| crystal | space group | system | theory | formation energy from the elements [eV per atom] |
|---|---|---|---|---|
| Y2CrRu2 | Immm | - | DFT-r2SCAN | -0.15 |
| MnGe2 | P4/mmm | spins ferromagnetic | DFT (LDA) | -0.09 |
| Na$_2$Li$_4$UO$_6$ | No. 164 | - | DFT-HSE06 | -2.21 |
| Ag$_9$Pt | No. 47 | - | DFT-r2SCAN | 0.00 |